At the r2SCAN on HSE06 geometries level, the N–Ga complex (N<sub>O</sub>–Ga<sub>In</sub>) in bixbyite indium oxide (space group Ia-3) (charge +3, spin 1, on the In site with 6 O at a mean 2.19 Å, about C1 symmetry, nucleus: In with 5 O at 2.09 to 2.17 Å, 2.87 Å from the atom with the most spin) (remark: the ground state is unsure) shows an indium-115 quadrupole coupling constant eQV_zz/h of 223 MHz and a net unpaired spin inside the atomic Voronoi polyhedron of 0.009 electrons.